| Crystal | Space group | Case | Method | Remark | Sr 3d binding-energy shift from the defect-free crystal in the initial-state approximation (average of 2 atoms 3.4 Å from the defect center) [eV] | Sr 3d binding-energy shift from the defect-free crystal in the initial-state approximation (average of 6 atoms 3.5 Å from the defect center) [eV] | Ti 2p binding-energy shift from the defect-free crystal in the initial-state approximation (average of 3 atoms 3.9 Å from the defect center) [eV] |
|---|---|---|---|---|---|---|---|
| tetragonal SrTiO3 | I4/mcm | Y on Ti's site, charge -1 | r2SCAN | such values missed their lab check, which had only other elements | 0.12 | 0.01 | -0.16 |